Q: What does r2SCAN+rVV10 give for TaRu3C (Pm-3m)?
A: The bulk modulus B_0 is 320 GPa.

Q: What does hybrid HSE06, Reuss's bound at 300 K give for ZrV(BO3)2 (R-3)?
A: The K_R (300 K, HSE06) is 142.6 GPa.

Task: estimate the r²SCAN result for Ga2PTe (P-3m1).
Answer: bulk modulus B_0 27 GPa

Q: What does r²SCAN give for LaInP2S6 (P21)?
A: The magnetization M is 0.00 Bohr magnetons per atom.